First-principles data

According to PET-OMat-S (machine-learned potential), Au4In2SnSb in Pmm2 (remark: doubtful: the cell and its end members may not have kept one structure) has an E_mix (ref. Au4In3Sb and Au4Sn3Sb, both Pmm2) of 2.634 meV per atom.